Computed values

Q: What does HISS give for Ga<sub>5</sub>PAs<sub>2</sub>Sb<sub>2</sub> (010) in Cm (film thickness 6.1 Å)?
A: The theoretical energy band gap is 0.90 eV.

Q: What does MS1 give for HfNi<sub>8</sub> (100) in I4/mmm (film thickness 7.6 Å)?
A: The net spin moment is 0.55 μB/atom.

Q: What does MACE-MPA-0 (machine-learned potential) give for Ba<sub>2</sub>Sr<sub>4</sub>Bi<sub>3</sub>O<sub>2</sub> in I4/mmm?
A: The lowest zone-center optical phonon frequency (negative if imaginary) is 32.49 cm-1.

Task: estimate the PBE0 result for ZnSiO<sub>3</sub> (zinc metasilicate) in R3m.
Answer: theoretical largest E<sub>g</sub> near the Fermi energy 4.769 eV and theoretical gap between the highest occupied and lowest unoccupied levels 4.769 eV